Simulation summary

compound; space group; system; theory; remark; result; measured
cubic RhAsS; P213; -; PBEsol, with the gap widened to HSE06's; -; "high-frequency dielectric constant with the band gap corrected to the HSE06 value 15.6; static relative permittivity εr with the bandgap opened to match HSE06 19.9"; -
orthorhombic La2ZrS5; Pnma; temperature: 300; HSE06; -; phonon thermal conductivity along c at 300 K from Boltzmann transport calculations with the HSE06 hybrid functional 2.21 W/(m K); -
tetragonal manganese orthostannate (Mn2SnO4); P4322; temperature: 300, mass of: Sn, mass: 47.9; Boltzmann equation in r²SCAN+U, with Sn's mass set to 47.9; without scattering by spins; "average lattice thermal conductivity at 300 K (BTE, r2SCAN+U) with the atomic mass of one element changed 9.91 W/(m K); phonon thermal conductivity κph in the best heat-conducting direction at 300 K with the mass of one atomic species altered (Boltzmann transport, r2SCAN with a Hubbard U correction) 10.52 W/(m K); r2SCAN+U BTE phonon thermal conductivity κph in the direction of poorest heat conduction at 300 K, with one element's atomic mass changed 9.60 W/(m K); ratio of κph in the most conductive direction to that in the least conductive at 300 K with one element assigned a different mass (BTE, r2SCAN with Hubbard U) 1.10; directionally averaged lattice thermal conductivity of the isotopically pure crystal at 300 K from the Boltzmann transport equation using r²SCAN+U, with an altered atomic mass for one element 9.92 W/(m K); a-axis lattice thermal conductivity at 300 K (BTE, r2SCAN+U, atomic mass of one element modified) 9.60 W/(m K)"; -
tetragonal ordered Cd0.2Zn0.8O; I-4m2; -; r2SCAN; -; net magnetic moment μ 0.00 Bohr magnetons per atom; -
rhombohedral YCo3; R-3m; -; r²SCAN+DMFT at 600 K with a fixed double counting; -; "relative change in ρ at one-tenth of the assumed scattering rate 43 %; electronic contribution to the thermal conductivity of the paramagnetic phase at 600 K (DMFT) 14.5 W/(m K)"; -
orthorhombic zinc metavanadate (ZnV2O6); Pbcn; -; r²SCAN's bands fitted to HSE06's (with spin-orbit coupling); -; electronic band gap used (HSE06 hybrid functional, spin-orbit effects included) 3.51 eV; -
tetragonal ordered ZnTe0.25Se0.75; I-42m; temperature: 300; r2SCAN; -; "max. principal κL (300 K, BTE, r2SCAN) 12.73 W/(m K); direction-averaged phonon thermal conductivity of the isotopically pure crystal at 300 K from the Boltzmann transport equation with r2SCAN 13.18 W/(m K); four-phonon scattering rate of heat-carrying phonons normalized to their total rate at 300 K (Boltzmann equation, r2SCAN functional) 14.4 %; phonon mean free path at 50% cumulative lattice thermal conductivity at 300 K (BTE, r2SCAN) 150.4 nm; κL along a at 300 K (BTE, r2SCAN) 12.73 W/(m K); κL along b at 300 K (r2SCAN, phonon BTE) 12.73 W/(m K)"; -
InAsTe3; R3m; -; HSE06; -; theoretical direct band gap 1.11 eV; -
orthorhombic Hg2ZnO3; Cmc21; -; r2SCAN; -; net magnetic moment μ 0.00 Bohr magnetons per atom; -
tetragonal palladium monotelluride (PdTe); P42/mmc; -; r2SCAN; -; E_form -0.29 eV/atom; PdTe (kotulskite, P63/mmc): formation enthalpy -37.7 kJ/mol (298.15 K)
Nb5Si3; P63/mcm; -; r²SCAN, from the optical spectrum; -; free-carrier plasma frequency ωp 2.38 eV; -
chalcopyrite AuInS2; -; -; r2SCAN; -; net magnetic moment μ 0.00 Bohr magnetons per atom; -
double perovskite bismuth nickel manganese oxide; P21/c; -; r2SCAN; -; net magnetic moment μ 0.50 Bohr magnetons per atom; Bi2NiMnO6 (C2): saturation moment per atom 0.4 μB (bulk)
orthorhombic ordered Bi2Se1.5S1.5; Pmc21; -; strained cells' stresses (r²SCAN+rVV10); -; longitudinal (P-wave) modulus fed into AMSET 58 GPa; -
Zr5CuSb3; P63/mcm; -; the bands' velocities (r²SCAN, with PBEsol's spin-orbit correction); -; r2SCAN plasma frequency 2.87 eV; -
monoclinic Al4SiO8; C2/m; (20-1) facet; r²SCAN+rVV10; -; ionization potential 8.51 eV; -